We ran r2SCAN on wurtzite GaN co-doped with Ca (8.33% of cation sites) and Zr (8.33% of cation sites) (biaxially strained (+2%) (0001) film, single Ga40Ca4Zr4N48 SQS, coherent polarization reversal through the layered hexagonal phase) (remark: not checked against measurements) and found that its switching barrier is 346.7 meV per formula unit, its energy of the reversed state relative to the start, with the dopants left in place is 10.5 meV per formula unit and its spontaneous polarization (half the charge switched along c) is 114.3 μC/cm².
When interstitial Li at the full screw dislocation core in gallium phosphide in F-43m (Burgers vector 1/2⟨110⟩, line along ⟨110⟩, core structure: glide set, reconstructed with a double period, one defect per 15.4 Å of line) is calculated with r2SCAN (remark: this method missed its lab check in Si), the binding energy to the dislocation (positive if they attract, Fermi level 0.16 eV above the valence band) is 0.53 eV and the binding energy to the dislocation (positive if they attract, Fermi level 1.38 eV above the valence band) is 1.76 eV.